According to r²SCAN with semicore states, a Zn atom (bonded to 4 O at 1.92 to 2.02 Å) in amorphous InGaZnO4 quenched at 3 K/ps (defect-free, quenched sample 1) (remark: such values missed their lab check; a learned potential made the glass) has a quadrupole coupling C_Q of ⁶⁷Zn of 14.2 MHz.